- S in place of Al at the RuAl(110) / TiN(111) (Ti-terminated) coincidence interface, one solute atom per 1.64 nm², with TiN strained 1.7% and -1.2% to fit a 13:21 surface-cell match at 11.3° rotation: r²SCAN (remark: not checked against measurements; an idealized interface, with no sites tried inside the TiN; the conductor would break within itself first) substitutional-solute segregation energy to the RuAl fracture surface from bulk RuAl (negative for favorable segregation) -1.41 eV